Computed values

According to DFT-r2SCAN, rhombohedral Al4CuO8Sc (R3m, #160) has a lowest zone-center optical phonon frequency (negative if imaginary) of 88.24 1/cm.

At the MACE-MPA-0 (machine-learned potential) level, MgNi3S4 (P-43m) (on the lattice of MnNi3S4) shows a lowest zone-center optical phonon frequency (negative if imaginary) of 84.35 1/cm.

According to DFT-HSE06, tetragonal Nb3Ni2 (I4/mmm, #139) (on the lattice of Nb3Pd2) has a lowest zone-center optical phonon frequency (negative if imaginary) of 86.66 1/cm.

According to DFT-PBEsol, orthorhombic Ag2GeInSr (Imm2, #44) has a lowest zone-center optical phonon frequency (negative if imaginary) of 61.41 1/cm.

At the DFT-r2SCAN level, triclinic Hf4Mg3Zr2 (P-1, #2) (at 1 GPa) shows a lowest zone-center optical phonon frequency (negative if imaginary) of 81.37 1/cm.

According to EAM (force field), NiAg5 (Cmmm) (+1.5% biaxial strain in the (001) plane) has a lowest zone-center optical phonon frequency (negative if imaginary) of 85.40 1/cm.

At the DFT-HSE06 level, monoclinic Ga2S2Se (Cc, #9) (-1% biaxial strain in the (001) plane) shows a lowest zone-center optical phonon frequency (negative if imaginary) of 64.90 1/cm.

At the vdW-DF2 level, InTaO4 (F-43m) shows a lowest zone-center optical phonon frequency (negative if imaginary) of -63.56 1/cm.

According to SevenNet-l3i5 (machine-learned potential), Mg2SnSiAs4 (I-4) has a lowest zone-center optical phonon frequency (negative if imaginary) of 60.60 1/cm.

At the DFT-r2SCAN level, cubic Ir7Ti (Fm-3m, #225) (-1% biaxial strain in the (001) plane) shows a lowest zone-center optical phonon frequency (negative if imaginary) of 102.1 1/cm.

According to SevenNet-0 (machine-learned potential), VMo2 (Cmcm) (remark: doubtful: it relaxed to a cell whose proportions differ from the given one's by over 8%) has a lowest zone-center optical phonon frequency (negative if imaginary) of 94.26 1/cm.

At the DFT-PBEsol level, orthorhombic BGa2In2N5 (Imm2, #44) shows a lowest zone-center optical phonon frequency (negative if imaginary) of -251.9 1/cm.

According to r2SCAN+rVV10, TlNbOBr4 (C2) (at 2 GPa) has a lowest zone-center optical phonon frequency (negative if imaginary) of 34.70 1/cm.

According to DFT-HSE06, hexagonal NbSi2 has a lowest zone-center optical phonon frequency (negative if imaginary) of 150.0 1/cm.

According to DFT-r2SCAN, cubic ordered Mg0.25Cd0.75Se (P-43m, #215) has a lowest zone-center optical phonon frequency (negative if imaginary) of 43.14 1/cm, an average lattice thermal conductivity at room temperature of 5.807 W m-1 K-1 and an isotopically pure lattice thermal conductivity κ_pure at room temperature, averaged over x, y and z of 5.918 W m-1 K-1.

At the DFT-r2SCAN level, trigonal CGaHfTa (P-3m1, #164) (-1% biaxial strain in the (11-20) plane) shows a lowest zone-center optical phonon frequency (negative if imaginary) of 60.85 1/cm.

According to PET-MAD-S 1.6 (machine-learned potential), monoclinic Hg2PbSSeTe (P2_1, #4) (on the lattice of CdHg2TeSSe) has a lowest zone-center optical phonon frequency (negative if imaginary) of 20.94 1/cm.

At the DFT (LDA) level, monoclinic BiCdIS2 (C2/m, #12) shows a lowest zone-center optical phonon frequency (negative if imaginary) of 32.57 1/cm.

According to MACE-MPA-0 (machine-learned potential), tetragonal AgBiSr (I4_1md, #109) (at 1 GPa) has a lowest zone-center optical phonon frequency (negative if imaginary) of 31.75 1/cm.

According to DFT (LDA), cubic Mo5Ta3 (Im-3m, #229) has a lowest zone-center optical phonon frequency (negative if imaginary) of 142.0 1/cm.

At the DFT-r2SCAN level, hexagonal CW (P-6m2, #187) (+2.25% shear strain between [0001] and [11-20]) shows a lowest zone-center optical phonon frequency (negative if imaginary) of 554.1 1/cm.

According to DFT-r2SCAN, monoclinic Ag2Al2Mg (C2/m, #12) (+3.6% biaxial strain in the (001) plane, other dimensions held) has a lowest zone-center optical phonon frequency (negative if imaginary) of 59.58 1/cm.

According to PET-OMat-S (machine-learned potential), tetragonal PdRu3Y4 (P4/mmm, #123) has a lowest zone-center optical phonon frequency (negative if imaginary) of 91.22 1/cm.

At the PET-OMat-S (machine-learned potential) level, tetragonal AuGaZr2 (I4/mmm, #139) shows a lowest zone-center optical phonon frequency (negative if imaginary) of 85.66 1/cm.